Computed values

- GaLa3O6 in Cmc2_1, neutral missing O atom (V_O): HSE06 net magnetic moment of the vacancy supercell relative to the pristine supercell 0.00 μB
- Cd2Ir2O7 in Fd-3m, neutral missing O atom (V_O): r2SCAN net magnetic moment of the vacancy supercell relative to the pristine supercell -1.03 μB
- CHf6N2 in P-31m, neutral missing C atom (V_C): r2SCAN net magnetic moment of the vacancy supercell relative to the pristine supercell 0.00 μB
- GaN2V4 in Cmcm, neutral missing N atom (Va_N): r2SCAN net magnetic moment of the vacancy supercell relative to the pristine supercell 0.17 μB
- Ir2MgSi in P4/mmm, neutral missing Mg atom (V_Mg): r2SCAN net magnetic moment of the vacancy supercell relative to the pristine supercell 0.00 μB
- LaEuN2 in R-3m, neutral N vacancy: r²SCAN+rVV10 net magnetic moment of the vacancy supercell relative to the pristine supercell 3 μB
- Zr2ZnN in P63/mmc, neutral N vacancy: r2SCAN net magnetic moment of the vacancy supercell relative to the pristine supercell 0.00 μB
- As5ISr8 in I-4, neutral missing Sr atom (V_Sr): r²SCAN+rVV10 net magnetic moment of the vacancy supercell relative to the pristine supercell 0.00 μB
- Sb3AsTe3 in R3m, neutral Te vacancy: r2SCAN net magnetic moment of the vacancy supercell relative to the pristine supercell 0.00 μB
- Ca2FeIrO6 double perovskite, neutral missing O atom (V_O): r2SCAN net magnetic moment of the vacancy supercell relative to the pristine supercell 0.05 μB
- MgScCrS4 in Imma, neutral Cr vacancy: r2SCAN net magnetic moment of the vacancy supercell relative to the pristine supercell 5.75 μB
- CuGaTe4Zn2 in I-42m, neutral missing Te atom (V_Te): r2SCAN net magnetic moment of the vacancy supercell relative to the pristine supercell 0.00 μB